{"compound": "VTcF6", "space_group": "Fm-3m", "method": "r2SCAN+U", "calculated energy gap [eV]": 0.86}
{"compound": "ordered YAs0.25P0.75", "space_group": "No. 12", "method": "HSE06", "calculated energy gap [eV]": 0.00}